Simulation summary

t-ZrO2:Er (P42/nmc) with 6.25% Er on the cation sublattice and 1.56% charge-compensating V_O on the O sublattice, polar-phase (001) in-plane lattice, ε_∥ = +2%, this phase in its lowest-energy epitaxial orientation, single quasirandom Zr30Er2O63 supercell by r2SCAN+rVV10 (remark: the tetragonal cell is distorted, and is tetragonal only on average) → effective coordination number (ECN) of Er 7.4, average bond length of Er 2.329 angstrom, effective coordination number (ECN) of Zr 6.1, average bond length of Zr 2.132 angstrom, effective coordination number (ECN) of O 3.1, average bond length of O 2.141 angstrom